DFT results

According to detailed balance with unit sticking on r2SCAN+rVV10//rev-vdW-DF2, C6H6 adsorbed on Rh(100) (remark: the same calculation in rev-vdW-DF2 missed its lab check on binding energies) has a log10 of the desorption rate constant in s⁻¹ (200 °C) of -18.7, a log10 of the desorption rate constant in s⁻¹ (300 °C) of -12.5 and a log10 of the desorption rate constant in s⁻¹ (400 °C) of -8.2.

At the detailed balance with unit sticking on r2SCAN+rVV10//rev-vdW-DF2 level, CH3F on the mixed silicon/titanium-terminated Ti5Si3 (0001) surface (remark: the same calculation in rev-vdW-DF2 missed its lab check on binding energies; run without spin, with rev-vdW-DF2's change with spin added; the program warned about an electronic state) shows a log10 of the desorption rate constant in s⁻¹ (200 °C) of 8.5, a log10 of the desorption rate constant in s⁻¹ (300 °C) of 9.5 and a log10 of the desorption rate constant in s⁻¹ (400 °C) of 10.3.

According to detailed balance with unit sticking on rev-vdW-DF2, CH3NCH2 on the mixed aluminum/ruthenium-terminated RuAl (110) surface (remark: this method missed its lab check on binding energies) has a log10 of the desorption rate constant in s⁻¹ (200 °C) of -2.2, a log10 of the desorption rate constant in s⁻¹ (300 °C) of 1.3 and a log10 of the desorption rate constant in s⁻¹ (400 °C) of 3.8.

According to detailed balance with unit sticking on RPBE//rev-vdW-DF2, Cu(dmap)2 adsorbed on Al-terminated θ-CuAl2(001) (dmap: 1-dimethylamino-2-propoxide) (remark: the same calculation in rev-vdW-DF2 missed its lab check on binding energies; a bond is so stretched that an adsorbate may be little more than its pieces) has a log10 of the desorption rate constant in s⁻¹ (200 °C) of -7.6, a log10 of the desorption rate constant in s⁻¹ (300 °C) of -2.9 and a log10 of the desorption rate constant in s⁻¹ (400 °C) of 0.4.

According to detailed balance with unit sticking on r2SCAN+rVV10//rev-vdW-DF2, CH3C(CH3)NH adspecies on the Al termination of Ni2Al3(10-11) (remark: the same calculation in rev-vdW-DF2 missed its lab check on binding energies) has a log10 of the desorption rate constant in s⁻¹ (200 °C) of -6.4, a log10 of the desorption rate constant in s⁻¹ (300 °C) of -2.1 and a log10 of the desorption rate constant in s⁻¹ (400 °C) of 1.0.

At the detailed balance with unit sticking on r2SCAN+rVV10//rev-vdW-DF2 level, Mo(C6H6)2 on Mo(110) (remark: the same calculation in rev-vdW-DF2 missed its lab check on binding energies) shows a log10 of the desorption rate constant in s⁻¹ (400 °C) of -0.9.

At the detailed balance with unit sticking on rev-vdW-DF2 level, Al(N(CH3)2)Br2 adsorbed on the aluminum-terminated (110) face of D0₂₃-type ZrAl3 (remark: this method missed its lab check on binding energies) shows a log10 of the desorption rate constant in s⁻¹ (200 °C) of -10.3, a log10 of the desorption rate constant in s⁻¹ (300 °C) of -5.3 and a log10 of the desorption rate constant in s⁻¹ (400 °C) of -1.9.

At the detailed balance with unit sticking on r2SCAN+rVV10//rev-vdW-DF2 level, AlH2(dmap) adsorbed on Al/Cu-terminated η2-CuAl(001) (axes b < c < a) (dmap: 1-dimethylamino-2-propoxide) (remark: the same calculation in rev-vdW-DF2 missed its lab check on binding energies) shows a log10 of the desorption rate constant in s⁻¹ (200 °C) of -12.3, a log10 of the desorption rate constant in s⁻¹ (300 °C) of -6.9 and a log10 of the desorption rate constant in s⁻¹ (400 °C) of -3.1.

According to detailed balance with unit sticking on optB88-vdW//rev-vdW-DF2, SiHI3 adsorbed on the (131) surface of C54-phase TiSi2 with mixed Si/Ti termination (lattice parameters a < b < c) (remark: the same calculation in rev-vdW-DF2 missed its lab check on binding energies; some starts fell apart, so it may be short-lived) has a log10 of the desorption rate constant in s⁻¹ (200 °C) of -14.2, a log10 of the desorption rate constant in s⁻¹ (300 °C) of -8.9 and a log10 of the desorption rate constant in s⁻¹ (400 °C) of -5.1.